Computed values

CaS4Sr3 (P4/mmm) was studied in r2SCAN+rVV10, where its F_vib(50 K) equals 31 meV per atom, its F_vib(100 K) equals 28 meV per atom, its F_vib(200 K) equals 11 meV per atom, its F_vib(298 K) equals -18 meV per atom, its F_vib(600 K) equals -148 meV per atom and its F_vib(1000 K) equals -381 meV per atom.